First-principles data

[rev-vdW-DF2] SiF3CH3 adsorbed on the Ni/Si-terminated NiSi(111) surface (remark: this method missed its lab check): Ead (negative = bound) = -0.31 eV, ΔEf [CH4(g)/SiH4(g)/HF(g)/H2(g) reference] = -4.17 eV
[RPA@PBEsol//r2SCAN+rVV10] atomic Cl adsorbed on bare W(110), coverage 0.88 per nm² (remark: not checked against measurements; the RPA's k-mesh may be too coarse): energy of adsorption, negative when adsorption is favorable = -3.82 eV
[vdW-DF2] atomic O adsorbed on bare NiAl(110), coverage 1.08 per nm² (remark: the same calculation in r2SCAN+rVV10 missed its lab check): energy of adsorption, negative when adsorption is favorable = -6.09 eV, adsorption energy referenced to half a gas-phase O2 molecule = -3.40 eV
[RPBE//rev-vdW-DF2] RhCl3 adsorbed on Si-terminated MnP-type RhSi(011) (axes b < a < c) (remark: the same calculation in rev-vdW-DF2 missed its lab check; some starts fell apart, so it may be short-lived): Ead (negative = bound) = -3.38 eV, formation energy relative to Rh(s), HCl(g) and H2(g) = -1.16 eV
[HSE06-D3//r2SCAN+rVV10] Zr(NMe2)4 adsorbed on α-cristobalite SiO2(101) with 4.9 Si-CH3 per nm², 0.61 intact molecules per nm² (remark: not checked against measurements): energy of adsorption, negative when adsorption is favorable = -0.67 eV
[optB88-vdW//rev-vdW-DF2] cyclo-CH(SiCl3)CHCHCHCH_ads at the Co/Si-terminated CoSi(100) surface (remark: the same calculation in rev-vdW-DF2 missed its lab check): Ead (negative = bound) = -1.59 eV, ΔEf [HCl(g)/SiH4(g)/CH4(g)/H2(g) reference] = 1.73 eV
[RPBE//rev-vdW-DF2] MoH2Cp2 adsorbed on Mo(110) (remark: the same calculation in rev-vdW-DF2 missed its lab check; some starts fell apart, so it may be short-lived): Ead (negative = bound) = -0.87 eV, formation energy relative to Mo(s), CH4(g) and H2(g) = 12.24 eV
[rev-vdW-DF2] NH3 adsorbed on Ir(111) already carrying 13.6 F adatoms per square nanometre, surface cell area 1.03 nm² (remark: this method missed its lab check on clean surfaces): Ead (negative = bound) = -3.06 eV, change in E_ads with respect to the pristine surface (positive = less strongly bound) = -1.76 eV